Calculated properties

perovskite BaTiO3 with 1 Sr for Ba and 1 Zr for Ti in 8 formula units, one quasi-random cell, stress-free, space group R3m
functional: r2SCAN+rVV10
remark: not checked against measurements
O contribution to the valence band maximum: 0.99
titanium character of the conduction-band-edge states: 0.86
oxygen character of the conduction-band-edge states: 0.10

perovskite BaTiO3 with 1 Ca for Ba and 1 Hf for Ti in 8 formula units, one quasi-random cell, stress-free, space group R3m
functional: r2SCAN+rVV10
remark: not checked against measurements
O contribution to the valence band maximum: 0.99
titanium character of the conduction-band-edge states: 0.88
oxygen character of the conduction-band-edge states: 0.10

CaO:Mg (rock salt, 4 Mg_Ca in 16 f.u.), one SQS supercell relaxed to zero stress, Cm symmetry
functional: r2SCAN+rVV10
remark: not checked against measurements
O contribution to the valence band maximum: 0.98
calcium character of the conduction-band-edge states: 0.95

KTaO₃ perovskite, pseudomorphic (111) layer, equibiaxial strain -2%, crystal symmetry R-3m
functional: r2SCAN+rVV10
remark: not checked against measurements
O contribution to the valence band maximum: 1
tantalum character of the conduction-band-edge states: 0.93